Computed values

Crystal  Space group  Case  Method  Remark  Result
F3Li  R-3m  -  hybrid DFT (HSE06)  doubtful: two programs disagree under PBEsol  lattice constant a 4.732 Å; Li-site bond length averaged over the 14 nearest neighbours 2.728 Å
GaAlBAs3  P3m1  at 5 GPa  DFT (PBEsol)  without LO-TO splitting  highest-frequency Γ mode without LO–TO splitting 652 cm-1
Be4TiZr  Immm  ε_biax = +1% in the (001) plane  DFT (r2SCAN)  -  density of states N(E) averaged over approximately E_F ± 0.2 eV 0.523 states/eV per atom; strain energy per atom 2.150 meV per atom; mean in-plane stress (negative in compression) 2.662 GPa
Si3Ti2V  Amm2  ε_biax = +1.6% in the (100) plane  DFT (LDA)  -  density of states N(E) averaged over approximately E_F ± 0.2 eV 0.704 states/eV per atom
CSi6Sn  P3m1  -  DFT (PBEsol)  -  density of states N(E) averaged over approximately E_F ± 0.2 eV 0.187 states/eV per atom
Fe3Mo3Ge2  R32  -  PET-OMat-S (machine-learned potential)  -  isotropic shear modulus μ (Hill approximation) 54.05 GPa; Hill Young's modulus E_H 148.7 GPa; highest zone-center phonon frequency of the computed cell 285.6 cm-1; alloy formation enthalpy from the Pm-3n parent compounds Fe3Ge and Mo3Ge 158.1 meV per atom; Poisson's ratio (Voigt–Reuss–Hill average) 0.375; longitudinal wave velocity of the polycrystalline aggregate 5.417 km s⁻¹
Ba2CdMgSe6Zn2  C2/m  -  DFT (r2SCAN)  -  cell volume per atom 26.0 A^3/atom
CdIn4P4Se  R3m  strained +1.2% in shear between [1-100] and [11-20]  GW (G₀W₀@r²SCAN)  -  calculated band gap 1.19 eV